compound	space group	case	expt.	theory	IP [eV]
Li3TaO4	Pmn21	(110) surface, ending in Li over O and Li, from the bulk band edges	-	r2SCAN	6.8
MnP$_{2}$O$_{6}$ (manganese(II) metaphosphate)	C2/c	(100) surface, O termination above P, from the bulk band edges	-	r²SCAN+U	7.4
Ga$_{2}$ZnGeN$_{4}$(101) surface	I$\bar{4}$2m	half a plane of Zn termination above N, from the bulk band edges	-	HSE06	6.5
Ti$_{2}$HfSr$_{3}$O$_{9}$(10$\bar{1}$2) surface	P$\bar{3}$m1	half a plane of O termination above Sr$_{3}$HfTi$_{2}$O$_{3}$, from the bulk band edges	-	r2SCAN	6.4
ordered Cd$_{0.25}$Zn$_{0.75}$Se(001) surface	Amm2	half a plane of Zn termination above 2 Se, from the bulk band edges	-	HSE06	5.8
C6H4AgN5(0 2 1) surface	P-1	terminated by 2 H (out of AgCNH2), with C2N (out of C3N2H), a half layer of N, a half layer of C, a half layer of N, CNH (out of C3N2H), AgCN (out of AgCNH2) and H beneath, from the bulk band edges	-	HSE06	6.2
BaZnP2O7	P-1	(010) surface, ending in ZnO2 over O, from the bulk band edges	-	r2SCAN	7.2
C$_{24}$H$_{24}$Cl$_{6}$Cu$_{2}$N$_{4}$O$_{8}$(010) surface	P$\bar{1}$	2 N (out of N$_{2}$Cl) termination above half a plane of H, C$_{2}$H (out of C$_{3}$OH), H, C, C, H (out of HCl), C, C (out of CH), 2 H (out of CH$_{2}$), CH, C (out of CH), CH (out of CH$_{2}$) and CH, from the bulk band edges	-	HSE06	7.0
SnCdAg$_{2}$SeS$_{3}$(11$\bar{2}$) surface	Cm	Ag termination above S, from the bulk band edges	-	HSE06	6.2
AgGeNbO5	C2/c	(110) surface, ending in O over AgGeO, from the bulk band edges	-	r2SCAN	6.4
ordered SiTe$_{1.5}$S$_{0.5}$(20$\bar{1}$) surface	Cm	Te termination above Te and 2 Si, from the bulk band edges	-	r²SCAN+rVV10	5.2
SnBaO$_{2}$(100) surface	P2$_{1}$/c	Sn termination above O, from the bulk band edges	-	r2SCAN	4.3
orthorhombic BaF2	Pnma	(001) surface, ending in F over Ba, from the bulk band edges	-	HSE06	8.0
CrLaS$_{3}$(001) surface	Pnma	S termination above La, from the bulk band edges	-	r2SCAN	4.7
Sr4(CN2)N2	Pnma	(101) surface, ending in Sr over N, N (out of CN), Sr, C (out of CN) and 2 N, from the bulk band edges	-	r2SCAN	2.2
Sr2Ca2P2O	I4/mmm	(001) surface, ending in Sr over P, from the bulk band edges	-	r2SCAN	3.0
Zn$_{2}$SnO$_{4}$ (zinc orthostannate)	Cmmm	(310) surface, half a plane of O termination above Zn, half a plane of O and Sn, from the bulk band edges	Zn2SnO4 (Fd-3m): ionisation energy 7.94 eV	r2SCAN	7.8
YSnF7	P21/c	(001) surface, ending in F over F, F (out of SnF), Sn (out of SnF) and 2 F, from the bulk band edges	-	HSE06	12.4
scheelite lutetium niobate(112) surface	-	O termination above 2 O, from the bulk band edges	-	r2SCAN	7.8
Cr$_{2}$CuO$_{6}$(01$\bar{1}$) surface	P$\bar{1}$	O termination above Cr, from the bulk band edges	-	r2SCAN	6.5
Cu3NbTe3Se	R3m	(11-20) surface, ending in half a plane of Cu2Te2 over CuNbTeSe, from the bulk band edges	-	r²SCAN+rVV10	4.5
CoSi$_{3}$P$_{3}$(100) surface	P2$_{1}$	half a plane of Si termination above P, from the bulk band edges	-	r2SCAN	5.6
BiSrS$_{2}$F(112) surface	P4/nmm	SrS termination above Bi, from the bulk band edges	-	HSE06	4.9
Bi2S3	R-3m	(0001) surface, ending in S over Bi, from the bulk band edges	-	HSE06	6.5